DFT results

1. scheelite-type BaWO₄, carriers: holes: HSE m_h* in the lightest direction (HSE06) 4.70 m_0, HSE06-calculated hole mass m_h along the highest-mass direction 9.23 m_0, assured hole DOS mass m_dh calculated with the HSE06 hybrid functional 4.21 m_0, p-type Fermi surface complexity factor calculated with the HSE06 hybrid functional 1.1, assured p-type complexity factor at the HSE06 level 1.1, min[E_VB1(k) − E_VB2(k)] for the top two valence bands near the VBM (HSE06) 0.03 eV
2. Al₂₇BiP₂₆ in F4̄3m, carriers: holes: HSE m_h* in the lightest direction (HSE06) 0.71 m_0, HSE06-calculated hole mass m_h along the highest-mass direction 0.71 m_0, assured hole DOS mass m_dh calculated with the HSE06 hybrid functional 1.05 m_0, p-type Fermi surface complexity factor calculated with the HSE06 hybrid functional 1.8, assured p-type complexity factor at the HSE06 level 1.8, min[E_VB1(k) − E_VB2(k)] for the top two valence bands near the VBM (HSE06) 0.00 eV
3. AgZn₂InTe₄ in I4̄, carriers: holes: HSE m_h* in the lightest direction (HSE06) 0.45 m_0, HSE06-calculated hole mass m_h along the highest-mass direction 0.47 m_0, assured hole DOS mass m_dh calculated with the HSE06 hybrid functional 0.71 m_0, p-type Fermi surface complexity factor calculated with the HSE06 hybrid functional 1.9, assured p-type complexity factor at the HSE06 level 1.9, min[E_VB1(k) − E_VB2(k)] for the top two valence bands near the VBM (HSE06) 0.00 eV
4. Mg₂Al₂Se₅ in P3̄m1, carriers: holes: HSE m_h* in the lightest direction (HSE06) 0.60 m_0, assured hole DOS mass m_dh calculated with the HSE06 hybrid functional 1.18 m_0, p-type Fermi surface complexity factor calculated with the HSE06 hybrid functional 1.5, assured p-type complexity factor at the HSE06 level 1.5, min[E_VB1(k) − E_VB2(k)] for the top two valence bands near the VBM (HSE06) 0.21 eV
5. CuGeAsTe in I2₁2₁2₁, carriers: holes: HSE m_h* in the lightest direction (HSE06) 0.14 m_0, HSE06-calculated hole mass m_h along the highest-mass direction 0.35 m_0, assured hole DOS mass m_dh calculated with the HSE06 hybrid functional 0.21 m_0, p-type Fermi surface complexity factor calculated with the HSE06 hybrid functional 0.8, assured p-type complexity factor at the HSE06 level 0.8, min[E_VB1(k) − E_VB2(k)] for the top two valence bands near the VBM (HSE06) 0.11 eV
6. AlGeTe in R-3m, carriers: holes: HSE m_h* in the lightest direction (HSE06) 0.14 m_0, HSE06-calculated hole mass m_h along the highest-mass direction 0.82 m_0, assured hole DOS mass m_dh calculated with the HSE06 hybrid functional 0.41 m_0, p-type Fermi surface complexity factor calculated with the HSE06 hybrid functional 1.5, assured p-type complexity factor at the HSE06 level 1.5, min[E_VB1(k) − E_VB2(k)] for the top two valence bands near the VBM (HSE06) 0.33 eV
7. ordered Mg₀.₅Zn₀.₅S in Pna2₁, carriers: holes: HSE m_h* in the lightest direction (HSE06) 1.44 m_0, HSE06-calculated hole mass m_h along the highest-mass direction 1.71 m_0, assured hole DOS mass m_dh calculated with the HSE06 hybrid functional 2.02 m_0, p-type Fermi surface complexity factor calculated with the HSE06 hybrid functional 1.4, assured p-type complexity factor at the HSE06 level 1.4, min[E_VB1(k) − E_VB2(k)] for the top two valence bands near the VBM (HSE06) 0.00 eV
8. Ag₂MgGeTe₄ in I4̄, carriers: holes: HSE m_h* in the lightest direction (HSE06) 0.36 m_0, HSE06-calculated hole mass m_h along the highest-mass direction 0.62 m_0, assured hole DOS mass m_dh calculated with the HSE06 hybrid functional 0.50 m_0, p-type Fermi surface complexity factor calculated with the HSE06 hybrid functional 1.0, assured p-type complexity factor at the HSE06 level 1.0, min[E_VB1(k) − E_VB2(k)] for the top two valence bands near the VBM (HSE06) 0.02 eV
9. CsNd₂CuS₄ in Cmcm, carriers: holes: HSE (remark: without spin-orbit coupling) m_h* in the lightest direction (HSE06) 1.20 m_0, HSE06-calculated hole mass m_h along the highest-mass direction 5.25 m_0, assured hole DOS mass m_dh calculated with the HSE06 hybrid functional 3.16 m_0, p-type Fermi surface complexity factor calculated with the HSE06 hybrid functional 1.9, assured p-type complexity factor at the HSE06 level 1.9, min[E_VB1(k) − E_VB2(k)] for the top two valence bands near the VBM (HSE06) 0.00 eV
10. Hg₂BeTe₃ in Cc, carriers: holes: HSE m_h* in the lightest direction (HSE06) 0.33 m_0, HSE06-calculated hole mass m_h along the highest-mass direction 0.52 m_0, assured hole DOS mass m_dh calculated with the HSE06 hybrid functional 0.48 m_0, p-type Fermi surface complexity factor calculated with the HSE06 hybrid functional 1.2, assured p-type complexity factor at the HSE06 level 1.2, min[E_VB1(k) − E_VB2(k)] for the top two valence bands near the VBM (HSE06) 0.04 eV
11. MgGa₂SiN₄ in Pmn2₁, carriers: holes: HSE m_h* in the lightest direction (HSE06) 0.89 m_0, HSE06-calculated hole mass m_h along the highest-mass direction 1.66 m_0, assured hole DOS mass m_dh calculated with the HSE06 hybrid functional 1.09 m_0, p-type Fermi surface complexity factor calculated with the HSE06 hybrid functional 1.1, assured p-type complexity factor at the HSE06 level 1.0, min[E_VB1(k) − E_VB2(k)] for the top two valence bands near the VBM (HSE06) 0.05 eV
12. Ag₂MgSiSe₄ in Pc, carriers: holes: HSE m_h* in the lightest direction (HSE06) 1.03 m_0, HSE06-calculated hole mass m_h along the highest-mass direction 2.10 m_0, assured hole DOS mass m_dh calculated with the HSE06 hybrid functional 1.08 m_0, p-type Fermi surface complexity factor calculated with the HSE06 hybrid functional 1.3, assured p-type complexity factor at the HSE06 level 0.8, min[E_VB1(k) − E_VB2(k)] for the top two valence bands near the VBM (HSE06) 0.04 eV